DFT results

Compound; Symmetry; Case; Theory; Remark; γ_surf [J/m2]
InSn5; Cmmm; (010)-oriented surface, 14.4-Å-thick slab; PBEsol; doubtful; 0.48
SrCoGe2; R-3m; (11-20) surface, 8.0 Å film; r²SCAN; doubtful; 0.87
PdAu2Sn4; C2/m; (010) surface, 10.4 Å film; r²SCAN; -; 0.85
orthorhombic nickel germanide; -; (010)-oriented surface, 3.4-Å-thick slab; vdW-DF-cx; doubtful: it includes the strain energy of another functional's geometry; 1.64
Pd4Au3Sn2; C2/m; (010)-oriented surface, 4.1-Å-thick slab; WC; doubtful: it includes the strain energy of another functional's geometry; 1.35
WCr2; I4/mmm; (001)-oriented surface, 4.4-Å-thick slab; PET-OMat-S (machine-learned potential); -; 3.12
BiAs3Se6; P21/m; (010) surface, 7.7 Å film; HSE06; doubtful: it includes the strain energy of another functional's geometry; 0.12
Sc2Pt2Ga3Al; Cm; (010)-oriented surface, 6.3-Å-thick slab; HSE06; doubtful: it includes the strain energy of another functional's geometry; 1.74
Mg2Zn3S4Se; I-4m2; (100)-oriented surface, 7.8-Å-thick slab; HSE06; -; 0.48
La3N2S; P-3m1; (11-20)-oriented surface, 3.8-Å-thick slab; r²SCAN; -; 0.79
CoGe2; I4/mcm; (101) surface, 7.5 Å film; BLYP; doubtful: it includes the strain energy of another functional's geometry; 0.32
RhInBi; F-43m; (110) surface, 6.8 Å film; HSE06; doubtful: it includes the strain energy of another functional's geometry; 0.80